Simulation summary

rhombohedral Lu-Y compound LuY (space group R$\bar{3}$m), (10$\bar{1}$0) surface plane, t$_{film}$ = 4.0 Å; DFT (PBEsol); near-Fermi-level density of states (DOS, window half-width ≈ 0.2 eV) 2.417 states/eV per atom
nickel, (111)-oriented film, roughly 12 Å in thickness, outermost Ni sites occupied by Fe; DFT (PBEsol); near-Fermi-level density of states (DOS, window half-width ≈ 0.2 eV) 1.470 states/eV per atom; spin polarization ratio near the Fermi energy -70.06 %; maximum spin magnetic moment on a single atom 2.579 μB